Calculated properties

TiRb2BrCl5 (I4mm, no. 107)
functional: DFT (PBEsol)
mean electronic dielectric constant ε∞: 3.558
n∞ (orientational average): 1.886
optical anisotropy Δn (ne − no): 0.046

palladium(IV) fluoride (Fdd2, no. 43)
functional: DFT (PBEsol)
remark: doubtful
mean electronic dielectric constant ε∞: 5.066
n∞ (orientational average): 2.251

Ga2Te3 (I41md), +1.5% biaxial strain in the (001) plane, other dimensions held
functional: DFT (PBEsol)
remark: doubtful
mean electronic dielectric constant ε∞: 8.071
n∞ (orientational average): 2.841

strontium orthogermanate (P21/m, no. 11), pressurized to 2 GPa
functional: r2SCAN+D3(BJ)-ATM
mean electronic dielectric constant ε∞: 3.134
n∞ (orientational average): 1.770